## gaseous SnMe(CF3), name: methyl(trifluoromethyl)tin
binary-encounter-Bethe (BEB) theory on G0W0 levels//ωB97X-D3(BJ) results
remark: not checked against measurements
total ionisation cross section σ$_{ion}$ for 10 eV electrons: 0.177 Å²
total ionisation cross section σ$_{ion}$ for 12 eV electrons: 0.699 Å²
total ionisation cross section σ$_{ion}$ for 15 eV electrons: 1.55 Å²
total ionisation cross section σ$_{ion}$ for 20 eV electrons: 3.84 Å²
total ionisation cross section σ$_{ion}$ for 30 eV electrons: 7.57 Å²
total ionisation cross section σ$_{ion}$ for 50 eV electrons: 10.9 Å²

## chlorine diffusion along the Σ11 (113)[1-10] symmetric tilt grain boundary in face-centered cubic iridium
RPBE results
remark: the same calculation in r2SCAN missed its lab check
substitutional Cl energy relative to the most stable Cl site there: 0.00 eV
relative energy of the substitutional Cl–vacancy pair on Ir sites, referenced to the most stable Cl state there: 0.00 eV

## [Ti(C$_2$H$_3$O$_2$)(H$_2$O)$_5$]2+ cation in aqueous media, pentagonal bipyramidal, doublet, ligand bound by 2 carboxyl O; ligand, in any protonation state: acetate
ωB97M-V/SMD//B3LYP-D4 with no outer waters results
intrinsic atomic orbital partial charge on titanium: 1.46 e
intrinsic atomic orbital charge on the acetate ligand: -0.50 e
IAO charge per coordinated H2O (avg.): 0.21 e
most positive H atomic charge (IAO): 0.447 e
electron spin population at the titanium centre: 0.99

## monoclinic HfO2 [P21/c], Si on Hf's site next to Si on Hf's site, net spin 0 μB at charge -2 and 1 μB at charge -3, in a metastable form at charge -2
DD-r²SCAN results
remark: a lower electronic state was found; one charge is never the lowest (negative U); the pair isn't bound at some charges; one vibration describes it poorly; the host also self-traps holes; such values missed their lab check
PL FWHM (0 K, hole capture, initial charge -3): 0.41 eV